DFT results

Ca₂FeAgO₆ in R3̄, no. 148, fixed Sr₂FeAgO₆ cell by HSE06 hybrid DFT => calculated band gap 0.0 eV
Mn₃Si in Pm3̄n, no. 223 by PBEsol+DMFT => largest lasting moment of a d shell in the paramagnet 0.735 μB, largest instantaneous moment of a d shell 2.072 μB, mass enhancement of the quasiparticles 1.848